DFT results

When an isolated system of one neutral arsenic atom and one neutral thallium atom (lowest state found, impact parameter b = 0, vs. Ecm) is calculated with scalar-relativistic ωB97M-V (remark: not checked against measurements), the distance of closest approach (at 300 eV) is 0.939 Å, the distance of closest approach (at 1000 eV) is 0.695 Å and the distance of closest approach (at 3000 eV) is 0.510 Å.
We ran ωB97M-V//ωB97X-D3(BJ) on gaseous La(NHMe)2 (name: bis(methylamido)lanthanum) (remark: not checked against measurements) and found that its adiabatic ionization energy (the cation is rearranged) is 4.56 eV.